Calculated properties

ThSi2-type BaGe2, (110) slab, film thickness 10.0 Å / BLYP (remark: doubtful: it includes the strain energy of another functional's geometry) / surface energy 0.31 J/m2
LT-TiPtGe, (110) slab, film thickness 6.3 Å / PET-OMAD-S (machine-learned potential) / surface energy 2.00 J/m2